r²SCAN+rVV10 predicts that Cs(C2HO4)(C2H2O4)·2H2O (P-1) has an elastic constant (C45) of 0.2 GPa, an elastic constant (C46) of -0.4 GPa and an elastic constant (C56) of 0.5 GPa.
DFT (r2SCAN) gives Cu6Zn5Ge (P2/m) an elastic constant (C11) of 165 GPa, an elastic constant (C12) of 139 GPa, an elastic constant (C13) of 78.3 GPa, an elastic constant (C22) of 152 GPa, an elastic constant (C23) of 95.5 GPa and an elastic constant (C33) of 223 GPa.
r²SCAN+rVV10 gives C14H15NO2S (P-1) an elastic constant (C24) of 0.8 GPa, an elastic constant (C25) of 0.0 GPa, an elastic constant (C26) of 2.0 GPa, an elastic constant (C34) of -2.1 GPa, an elastic constant (C35) of -1.5 GPa and an elastic constant (C36) of 1.7 GPa.
DFT (r2SCAN) gives LiPr2(CN2)2F3 (C2/c) an elastic constant (C46) of 4.1 GPa.
DFT (r2SCAN) gives BaCa2Ge3O9 (P-1) an elastic constant (C11) of 152 GPa, an elastic constant (C12) of 51.2 GPa, an elastic constant (C13) of 52.0 GPa, an elastic constant (C22) of 124 GPa, an elastic constant (C23) of 41.4 GPa and an elastic constant (C33) of 158 GPa.
DFT (r2SCAN) predicts that Ti3GaC (Cmcm) has an elastic constant (C44) of 114 GPa, an elastic constant (C55) of 122 GPa and an elastic constant (C66) of 136 GPa.
DFT (r2SCAN) predicts that Ba2Ir2Si2B (C2/m) has an elastic constant (C46) of -1.3 GPa.
DFT (r2SCAN) predicts that YMgSi3 (Cmcm) has an elastic constant (C11) of 116 GPa, an elastic constant (C12) of 45.4 GPa, an elastic constant (C13) of 58.3 GPa, an elastic constant (C22) of 103 GPa, an elastic constant (C23) of 71.0 GPa and an elastic constant (C33) of 174 GPa.
DFT (r2SCAN) predicts that Sc4SnO (C2/c) has an elastic constant (C46) of 10.5 GPa.
DFT (r2SCAN) gives Y2IrB6 (Pbam) an elastic constant (C11) of 414 GPa, an elastic constant (C12) of 75.3 GPa, an elastic constant (C13) of 124 GPa, an elastic constant (C22) of 481 GPa, an elastic constant (C23) of 93.4 GPa and an elastic constant (C33) of 386 GPa.
DFT (r2SCAN) predicts that Fe2Co3 (C2/m) has an elastic constant (C11) of 378 GPa, an elastic constant (C12) of 115 GPa, an elastic constant (C13) of 99.6 GPa, an elastic constant (C22) of 373 GPa, an elastic constant (C23) of 108 GPa and an elastic constant (C33) of 388 GPa.
DFT (r2SCAN) predicts that Ba3Si6O9N4 (P3) has an elastic constant (C11) of 209 GPa, an elastic constant (C12) of 61.7 GPa, an elastic constant (C13) of 50.8 GPa, an elastic constant (C33) of 124 GPa, an elastic constant (C44) of 51.5 GPa and an elastic constant (C14) of 8.3 GPa.
r²SCAN+rVV10 gives La3PtSe2 (Immm) an elastic constant (C11) of 120 GPa, an elastic constant (C12) of 35.0 GPa, an elastic constant (C13) of 65.3 GPa, an elastic constant (C22) of 126 GPa, an elastic constant (C23) of 37.6 GPa and an elastic constant (C33) of 115 GPa.
r²SCAN+rVV10 predicts that C20H28N4NiO14 (P-1) has an elastic constant (C11) of 28.8 GPa, an elastic constant (C12) of 22.5 GPa, an elastic constant (C13) of 16.0 GPa, an elastic constant (C22) of 70.9 GPa, an elastic constant (C23) of 23.0 GPa and an elastic constant (C33) of 46.6 GPa.
r²SCAN+rVV10 gives C26H46O4 (P-1) an elastic constant (C45) of -2.5 GPa, an elastic constant (C46) of -0.5 GPa and an elastic constant (C56) of -0.6 GPa.
DFT (r2SCAN) predicts that Ta2S3 (P21/m) has an elastic constant (C44) of 66.3 GPa, an elastic constant (C55) of 68.2 GPa, an elastic constant (C66) of 45.5 GPa, an elastic constant (C15) of 10.3 GPa, an elastic constant (C25) of 15.5 GPa and an elastic constant (C35) of 21.0 GPa.